Simulation summary

r2SCAN run on near-interfacial V_O defect with one H atom added, a-Al2O3 on a-SiO2, 1.2 Å from interface 1 on the amorphous Al2O3 side (remark: one site in one model; the passivant doesn't stay bonded at the defect; includes a wider rearrangement of the stack; the same calculation in HSE06 missed its lab check) finished: defect level (+3/+1) above EV of a-Al2O3 = 1.39 eV